First-principles data

| compound | symmetry | method | result |
|---|---|---|---|
| tetragonal Al4CuRh2 | P4/mmm, #123 | r²SCAN | DOS at E_F 0.40 per eV per atom |
| trigonal AgCu2La3 | P-3m1, #164 | r²SCAN | reflection dip wavelength λ_dip 570 nm; reflectance at the dip 49 % |
| LiNb7O12 | P21/c | r²SCAN | energy above hull (E_hull) 63 meV atom⁻¹; E_coh 6.62 eV per atom; volumetric mass density 5.58 g cm⁻³ |
| CaIr2GeSi | I4mm | r²SCAN | NN Ir–Si separation 2.37 Å; NN Ir–Ge separation 2.47 Å; NN Ca–Ge separation 3.16 Å |
| monoclinic Hf5ScN6 | C2/m, #12 | r²SCAN | EFG tensor eigenvalue V_zz for Sc -0.28 ×10²¹ V/m²; scandium electric field gradient (EFG) asymmetry parameter 0.26; size of the Sc NMR quadrupolar coupling C_Q 1.51 MHz; Sc NQR frequency ν_NQR (highest line) 0.321 MHz |
| cubic scandium chromite (ScCrO3) | P213, #198 | HSE | calculated band gap E_g 4.48 eV |
| tetragonal Zr2CaH7 | I4mm, #107 | r²SCAN | EFG tensor eigenvalue V_zz for Ca -1.55 ×10²¹ V/m²; calcium electric field gradient (EFG) asymmetry parameter 0.00; size of the Ca NMR quadrupolar coupling C_Q 1.52 MHz; Ca NQR frequency ν_NQR (highest line) 0.327 MHz |
| Zr7O11N2 | P1 | r²SCAN shifted to the HSE06 gap | refractive index in the long-wavelength limit 2.27; ε_∞ 5.14; index of refraction n for 589 nm light 2.33; long-wavelength birefringence 0.018; birefringence Δn at 589 nm 0.020; V-number 29 |
| monoclinic MoCaF5 | P21/c, #14 | r²SCAN+U | average spin moment per Mo atom including induced moments 3 μB |
| monoclinic Sr6As2PI3 | C2/m, #12 | r²SCAN+rVV10 | electron effective mass at 2° from c* 0.44 m0; conduction-band effective mass normal to that direction 0.42 m0 |
| cubic Cr4Co3LaO12 | Im-3, #204 | r²SCAN+U | energy above hull (E_hull) 62 meV atom⁻¹; volumetric mass density 5.99 g cm⁻³ |
| trigonal TlYSe2O8 | P-3m1, #164 | r²SCAN | energy above hull (E_hull) 10 meV atom⁻¹; E_coh 4.32 eV per atom; volumetric mass density 4.36 g cm⁻³; spin-orbit-corrected formation energy per atom -1.465 eV per atom |
| orthorhombic Au2SrP4 | Fddd, #70 | r²SCAN | calculated smallest direct gap 0.67 eV; calculated E_g^SOC 0.21 eV |
| monoclinic VNp2Li2S6 | C2/m, #12 | r²SCAN shifted to the HSE06 gap | refractive index n for 589 nm light polarised normal to (001) 2.41; index of refraction along a at a wavelength of 589 nm 3.75; index of refraction along b at a wavelength of 589 nm 4.00 |
| C10H8N6 | P21 | r²SCAN+rVV10 | B_0 16 GPa |
| Pd4PtBi2 | C2/m | r²SCAN | real part of the relative permittivity at 633 nm -5.6; imaginary relative permittivity (2nk) at 633 nm 21 |